First-principles data

Si at the (10-11)[1-210] symmetric tilt grain boundary in hcp Ru (one solute atom per 0.66 nm²) was studied in DFT (r2SCAN) (remark: not checked against measurements), where its free-surface segregation energy from a substitutional site in bulk Ru (negative if bound) (solute at its most stable site on either fracture surface) equals -1.44 eV.

AlN in the wurtzite structure ((0001) film, ε_xx = ε_yy = +3%) was studied in r2SCAN+rVV10 (remark: this method missed its lab check), where its electromechanical coupling kt² equals 15.2 %.

Within ωB97M-V//ωB97X-D3(BJ), the reactant complex of the gas-phase abstraction WO2Cl2 + CH3 → WO2Cl + CH3Cl (doublet) (remark: not checked against measurements; strong spin-orbit coupling is left out) is found to have an enthalpy at 298 K relative to the separated reactants of -3.8 kJ/mol.

Within HSE06 on r2SCAN geometries, an O atom (bonded to 2 In and 1 Ga; 3.67 Å from the defect) at an O vacancy holding one H (charge +1; as H on metal; the missing O was bonded to 3 In and 1 Zn; nearest metals In at 1.9 Å, In at 2.5 Å, Zn at 2.6 Å, In at 2.7 Å and In at 3.3 Å) in amorphous In-Ga-Zn oxide (In:Ga:Zn = 2:1:1) (remark: such values missed their lab check; a learned potential made the glass; includes a lasting rearrangement of the glass) is found to have a quadrupole coupling C_Q of ¹⁷O of 5.07 MHz.

Within r2SCAN on HSE06 geometries, Fe_Ti in anatase O₂Ti (charge -2, spin 2, about D2d symmetry, nucleus: O with 2 Ti at 1.87 to 1.88 Å and 1 Fe at 2.11 Å, 2.11 Å from the atom with the most spin, mean of 2 alike) is found to have a quadrupole coupling eQVzz/h of ¹⁷O of 1.22 MHz and a net spin on the atom (in its Voronoi cell) of 0.090 electrons.

Within r2SCAN+rVV10 on rescaled PBEsol geometries, the crystal surface cut parallel to the (7 1̄ 1) plane of Cu (No. 225) (unreconstructed (100) vicinal) (remark: not checked against measurements) is found to have a surface energy of 2.08 J/m2.

Within RPBE//rev-vdW-DF2, the reaction CH3C(CH2)N* → CH3C(CH)N* + H* on Co(0001) (remark: not checked against measurements) is found to have a reaction energy (each species adsorbed separately) of 0.08 eV.

The removal of one surface atom as NiF2(g) on F adsorbed on clean NiAl(110), coverage 8.7 nm⁻² (surface area of 0.92 nm² per cell) was studied in rev-vdW-DF2//r2SCAN+rVV10 (remark: not checked against measurements; a rebuilt layer, which a real surface needn't reach; an upper bound), where its removal energy (at the easiest site found, with any ligands taken from the surface) equals 7.72 eV.